First-principles data

compound & space group & system & theory & remark & highest-frequency Γ mode without LO–TO splitting [cm⁻¹] \\
\hline
ZnYPO & R-3m & [1-100], [11-20] shear strain component = +4.5% & DFT (r2SCAN) & without LO-TO splitting & 468 \\